| Crystal | Space group | Case | Method | Remark | Result |
|---|---|---|---|---|---|
| Ti3Pt5 | P4/mmm | (110) surface, 4.7 Å film | HSE06 | doubtful: it includes the strain energy of another functional's geometry | surface energy σ 1.7 J/m2 |
| La2AsSe | Pmmn | neutral La vacancy (next to 2 As and 4 Se), 32-atom cell | r2SCAN | - | DOS near EF (about ±0.4 eV) 0.318 states/eV per atom |
| ScPt2Si | Cmcm | - | HSE06 | - | calculated VBM–CBM gap 0.0 eV |
| K6CuSi2O8 | P-1 | F substituting for O (site 4 of 4), 1 in 16 | r2SCAN+D4 | doubtful: it includes the strain energy of another functional's geometry | ΔE_sub -0.5 eV |
| Nb3ReSe8 | - | V_Se (q = 0) defect (site 2 of 4) in a sheet, 36-atom cell | r2SCAN | doubtful: the cells may be in different spin or electronic states, so their differences needn't come from the stated change | largest local spin magnetic moment μ_spin 0.003 Bohr magnetons |
| ordered K0.5Na0.5SnCl3 | R3 | - | PBEsol | - | length of lattice vector a 7.467 Å; c 18.69 Å |
| In2Al3P5 | R3m | (11-20) surface, 6.0 Å film | revTPSS | doubtful: it includes the strain energy of another functional's geometry | surface energy σ 0.8 J/m2 |
| Ru6ZnSi5 | C2/m | Zn_Si (q = 0) defect (site 2 of 3), 24-atom cell | r2SCAN+SOC | - | DOS near EF (about ±0.4 eV) 0.435 states/eV per atom |
| IrPTe | Pmn2_1 | (010)-oriented surface, 19.6 Å film | SOGGA | - | surface energy σ 1.5 J/m2 |
| D019 Ti3In | P6_3/mmc | - | PET-OMat-S (machine-learned potential) | - | volume 18 Å3/atom |
| La2NiGeO6 | C2/m | In_Ge defect, 1 in 4 | r2SCAN | not the ground state | ΔE_sub 2.1 eV |
| Nb3GaC | Cmcm | Ti_Nb defect (14-fold site), 1 in 18 | r2SCAN | - | ΔE_sub -0.4 eV |
| tetragonal SrCuO2 | - | Rh_Sr defect, 1 in 8 | r2SCAN | - | c 3.403 Å; average distance from the dopant site to its 8 nearest neighbors 2.363 Å; ΔV_atom/V_atom -2.074 % |
| Hf8Ti4Os3Ru | I4/mmm | - | PBEsol | - | calculated VBM–CBM gap 0.0 eV |
| alpha-Cu3V2O8 | P-1 | (001) surface, 18.2 Å film | r2SCAN | - | electron affinity (EA) 6.1 eV |
| ordered MoSe1.5Te0.5 | R3m | Mo_Te (q = 0) defect, 24-atom cell | LDA | - | calculated HOMO-LUMO gap 0.000 eV |
| In2Ga3AlSb6 | Pm | Al_Ga (q = 0) defect (site 3 of 3), 24-atom cell | PBEsol | - | calculated HOMO-LUMO gap 0.000 eV |
| Zr4BN2 | Cmcm | O_N defect, 1 in 12 | LDA | doubtful: it includes the strain energy of another functional's geometry | ΔE_sub -1.5 eV |
| TiNbCo2Al2 | Pm | - | r2SCAN | - | DOS near EF (about ±0.4 eV) 0.621 states/eV per atom |
| RbGaBiH | P3m1 | neutral Bi vacancy, 36-atom cell | r2SCAN+D3(BJ)-ATM | doubtful | cell spin magnetic moment 0.500 Bohr magnetons; largest local spin magnetic moment μ_spin 0.010 Bohr magnetons |
| K2OsO2Cl4 | I4/mmm | (101)-oriented surface, 5.4 Å film | HISS | - | ionization energy 7.9 eV |
| Pb3Sn2Se4Te | R3m | (11-20)-oriented surface, 8.6 Å film | r2SCAN | - | surface energy σ 0.2 J/m2 |
| ordered In0.4Al0.6P0.4As0.6 | C2 | (100)-oriented surface, 4.5 Å film | HSE06 | - | calculated minimum direct energy gap 0.992 eV |
| Sn6SiO8 | I-4m2 | Bi_Sn defect, 1 in 12 | AM05 | doubtful | cell spin magnetic moment 0.333 Bohr magnetons; largest local spin magnetic moment μ_spin 0.128 Bohr magnetons |
| LaRu2GeP | I4mm | (100) surface, 6.2 Å film | HSE06 | - | electron work function 4.0 eV |
| ordered Mg0.5Hg0.5Se | Cm | (010)-oriented surface, 4.3 Å film | LDA | - | calculated VBM–CBM gap 2.1 eV |
| MgInAl | P4/nmm | - | r2SCAN+rVV10 | - | volume 21 Å3/atom |
| AlSI | Pmn2_1 | - | BEEF-vdW | - | volume 33 Å3/atom |
| HfSeHBr | R3m | - | HISS+SOC | - | calculated minimum direct energy gap 3.185 eV; directionally averaged hole effective mass (harmonic mean) 0.606 m_0 |
| AgZnInSe3 | Cm | Tl_In defect, 1 in 6 | HSE06 | - | calculated widest band gap in the vicinity of the Fermi level 0.791 eV; calculated HOMO-LUMO gap 0.791 eV |
| H3Sn2PCO3Cl2 | P-1 | As_C defect, 1 in 4 | LDA | doubtful: it includes the strain energy of another functional's geometry | ΔE_sub 3.2 eV |
| SrRh2As2 | P2_1/c | (110)-oriented surface, 7.8 Å film | rev-vdW-DF2 | doubtful: it includes the strain energy of another functional's geometry | surface energy σ 0.9 J/m2 |